Simulation summary

With DFT-LDA, we obtain for tetragonal TiVMnFe intermetallic in P4mm, tetragonal (at 5 GPa) (remark: doubtful: the average over energy may be far from the value at the Fermi level itself, and can even change the other way) a density of states within about 0.2 eV of the Fermi energy of 0.304 states/eV per atom. With DFT-LDA, we obtain for CsBiO3 in Pm-3m (-1.6% uniaxial strain along [001]) (remark: doubtful) a density of states within about 0.2 eV of the Fermi energy of 0.661 states/eV per atom.